Simulation summary

We ran DFT (LDA) on Ba2Ca4HfO8 [I4/mmm] and found that its average volume per atom is 16.3 A^3/atom.

When TaRhCu2 [I-4m2] is calculated with MACE-MPA-0 (machine-learned potential), the average volume per atom is 14.0 A^3/atom.

When In2Ga3P3As2 [R3m] is calculated with DFT-r2SCAN, the average volume per atom is 23.4 A^3/atom.

When In2AlAs2N [Imm2] is calculated with DFT-r2SCAN, the average volume per atom is 21.2 A^3/atom.